First-principles data

Q: What does r2SCAN+rVV10 give for a free-standing (101) film of 8 cation layers cut from polar orthorhombic (Pca21) HfO2 (polar axis c, with 2 × (F⁻ added on the positive face and O replaced by F on the negative face) per 36 Å² cell) (remark: not checked against measurements; it may have no barrier to the lower form; only metastable)?
A: The electron potential energy in vacuum outside the positive polar surface minus that outside the negative one is 0.46 eV and the ionisation energy change ΔIE from the bare film (bulk band-edge reference, two-face average) is 0.38 eV.

Q: What does LDA on r2SCAN+rVV10 geometries give for an isolated slab with 5 metal-atom layers built from bulk ferroelectric Pca21 Hf0.5Zr0.5O2 in the (111) orientation (c as the polar axis, Hf layers alternating with Zr layers, each surface carrying 1 adsorbed HF per 45 Å²) (remark: not checked against measurements; sensitive to the arrangement of H)?
A: The electron potential energy in vacuum outside the positive polar surface minus that outside the negative one is -1.37 eV.

Task: estimate the PBEsol on r2SCAN+rVV10 geometries result for an isolated slab with 8 metal-atom layers built from bulk ferroelectric Pca21 ZrO2 in the (011) orientation (c-axis polarization, per 38 Å² cell: 2 extra F⁻ on the positive side, 2 F in place of O on the negative side) (remark: not checked against measurements; it may have no barrier to the lower form; only metastable).
Answer: electron potential energy in vacuum outside the positive polar surface minus that outside the negative one 0.27 eV